{"compound": "C6H7NTe3", "space_group": "P21/m", "method": "HISS", "calculated minimum direct band gap [eV]": 1.066, "harmonic mean of the directional hole effective masses [m₀]": 0.740}
{"compound": "Mg4CuGa", "space_group": "I422", "method": "PET-OMAD-S (machine-learned potential)", "remark": "without LO-TO splitting", "highest optical phonon frequency at Γ [cm-1]": 257}
{"compound": "Ag2CdGeSe3Te", "space_group": "Cm, monoclinic", "system": "uniaxial strain ∥ [100]: +1%", "method": "HSE12s", "calculated energy band gap [eV]": 0.79}
{"compound": "BaIn", "space_group": "Cmcm", "method": "DFT (r2SCAN)", "remark": "doubtful: it relaxed to a cell whose proportions differ from the given one's by over 8%", "E_form [eV per atom]": -0.54}
{"compound": "Nb4Au", "space_group": "Fmmm", "method": "DFT (r2SCAN)", "maximum distance from Au to its first-shell neighbors [angstrom]": 3.439}
{"compound": "GaB2As2Sb", "space_group": "Imm2, orthorhombic", "method": "mTASK", "calculated energy band gap [eV]": 0.00}
{"compound": "BaRhPb3", "space_group": "I4mm, tetragonal", "method": "PET-OMat-S (machine-learned potential)", "C44 [GPa]": 15.82, "ν (Hill average)": 0.335, "polycrystalline longitudinal sound velocity [km s⁻¹]": 2.807, "transverse wave speed c_T in a polycrystalline solid [km s⁻¹]": 1.399, "θ_D from elastic constants [K]": 150.1}
{"compound": "C30H10F6N2O4S2", "space_group": "P2_1/c, monoclinic", "method": "rVV10", "calculated minimum direct band gap [eV]": 0.711}
{"compound": "Ti5MoCo4", "space_group": "P4/mmm, tetragonal", "system": "(001) plane strained biaxially by +2.25%", "method": "DFT (r2SCAN)", "DOS within ~0.2 eV of E_F [states/eV per atom]": 0.987, "elastic strain energy [meV per atom]": 14.23, "mean biaxial stress (tension positive) [GPa]": 7.951}
{"compound": "calcium orthogermanate (Ca2GeO4)", "space_group": "Ama2, orthorhombic", "method": "DFT (LDA)", "remark": "doubtful: it includes the strain energy of another functional's geometry", "E_form [eV per atom]": -2.88}
{"compound": "C12O12Ru4S4", "space_group": "I-43m, cubic", "system": "at 4.5 GPa", "method": "hybrid DFT (HSE06)", "calculated energy band gap [eV]": 3.51}
{"compound": "Ba2MgS2Br2", "space_group": "I4/mmm, tetragonal", "system": "(001) plane strained biaxially by +2.4%", "method": "DFT-PBEsol", "calculated energy band gap [eV]": 2.65}
{"compound": "ZrVMoN3", "space_group": "I4mm, tetragonal", "method": "DFT (r2SCAN)", "remark": "doubtful: a missing or small moment may come from starting with too little spin, or none", "mean atomic volume [A^3/atom]": 10.6}
{"compound": "Nb2Cu3Ni", "space_group": "P63/mmc", "method": "DFT-PBEsol", "density [g/cm³]": 9.184, "mean nearest-neighbour distance [angstrom]": 2.503, "cell parameter a [angstrom]": 4.774, "lattice constant c [angstrom]": 7.973, "Ni-site bond length averaged over the 6 nearest neighbours [angstrom]": 2.430}
{"compound": "Al6NP4As", "space_group": "P3m1, trigonal", "method": "DFT (r2SCAN)", "average electron effective mass [m₀]": 0.28}
{"compound": "Y3Rh2Pt", "space_group": "P4/mmm, tetragonal", "system": "in the unit cell of Sc3Rh2Pt", "method": "hybrid DFT (HSE06)", "calculated energy band gap [eV]": 0.00}
{"compound": "Fe7Pt3PdNi3", "space_group": "P4mm, tetragonal", "method": "DFT-PBEsol", "C13 [GPa]": 163.8, "C33 [GPa]": 312.0, "C44 [GPa]": 130.2, "largest on-site spin moment [μB]": 2.861, "ν (Hill average)": 0.292, "polycrystalline longitudinal sound velocity [km s⁻¹]": 5.431}
{"compound": "Nb2MoAl", "space_group": "P42/mmc", "method": "PET-MAD-S 1.6 (machine-learned potential)", "mean atomic volume [A^3/atom]": 16.8}
{"compound": "NbW3Se7Te", "space_group": "P3m1", "method": "HSE06+D3(BJ)", "E_form [eV per atom]": -0.63}
{"compound": "FeCo7", "space_group": "Fmmm, orthorhombic", "method": "PET-OMat-S (machine-learned potential)", "θ_D from elastic constants [K]": 474.9}
{"compound": "C12H12CrO6", "space_group": "R3", "method": "DFT (LDA)", "remark": "doubtful: the result may have an error that comes from the set-up or the analysis", "average electron effective mass [m₀]": 3.47}
{"compound": "Sn2Ta2O7", "space_group": "C2/m", "method": "DFT-PBEsol", "E_form [eV per atom]": -2.26}
{"compound": "Mo3Rh2Cu3", "space_group": "R32, rhombohedral", "method": "MS1", "mean atomic volume [A^3/atom]": 13.7}
{"compound": "Mn2Pd3Ag4Au2", "space_group": "C2/m", "system": "spins ferromagnetic", "method": "r2SCAN+rVV10", "remark": "doubtful: it includes the strain energy of another functional's geometry", "E_form [eV per atom]": -0.21}